Q: What does r²SCAN give for Sr3Ge2N2 (space group P21/m) (r2SCAN structure, axes b < a < c)?
A: The product ρλ of resistivity and mean free path (constant mean free path, from the conductivity's mean over directions) is 50.9 ×10⁻¹⁶ Ω m².

Q: What does LAK give for Zr2Al (space group I4/mcm) (r2SCAN-optimized geometry)?
A: The product ρλ of resistivity and mean free path (constant mean free path, along a) is 16.4 ×10⁻¹⁶ Ω m², the product ρλ of resistivity and mean free path (constant mean free path, along c) is 10.1 ×10⁻¹⁶ Ω m² and the product ρλ of resistivity and mean free path (constant mean free path, from the conductivity's mean over directions) is 13.6 ×10⁻¹⁶ Ω m².

Q: What does HSE give for rock salt LaSb (r2SCAN-optimized geometry) (remark: without dispersion, so weakly bound layers or chains may lie too far apart; its Fermi surface is small, so slight doping could change this greatly)?
A: The product ρλ of resistivity and mean free path (constant mean free path) is 201 ×10⁻¹⁶ Ω m².

Task: estimate the r²SCAN + spin-orbit coupling result for Ba4Bi3 (space group I-43d) (r2SCAN-optimized geometry) (remark: without dispersion, so weakly bound layers or chains may lie too far apart).
Answer: product ρλ of resistivity and mean free path (constant mean free path) 79.1 ×10⁻¹⁶ Ω m²